First-principles data

Ta$_{3}$Mo$_{5}$ (space group C2); PBEsol; incompressibility 255 GPa